Computed values

HSE06 ΔSCF on r2SCAN geometries gives Na on Ca's site next to O on F's site in CaF2 (Fm-3m) (charge +2, atom: Na with 5 F at 2.12 to 2.56 Å and 1 O at 2.27 Å, part of the defect) (remark: such values missed their lab check, which had only other elements; HSE06 may give another structure) a Na 1s core-level binding energy shift relative to substitutional Na on the Ca site in charge state -1 of 1.65 eV.